Calculated properties

ordered SnSe$_{0.5}$S$_{1.5}$ in Cm; hybrid DFT (HSE06); calculated E$_{gap}$: 1.83 eV
LaCeI4 in #10; r2SCAN+rVV10; calculated E$_{gap}$: 0.00 eV